Computed values

## CdSn3O4 (Amm2), sheet, 2 layers
LDA results
cleavage energy: 0.63 J/m2

## AgGaBr4 (C2/m, no. 12), 2D sheet, 1 monolayer
PBE+D3(BJ) results
cleavage energy: 0.23 J/m2

## LuOBiS2 (P4/nmm, no. 129), 2D sheet, 1 monolayer
PBE+D3(BJ) results
cleavage energy: 0.67 J/m2

## Zn2PI (R3m, no. 160), 2D sheet, 2L
SevenNet-l3i5+D3(BJ) (machine-learned potential) results
cleavage energy: 0.44 J/m2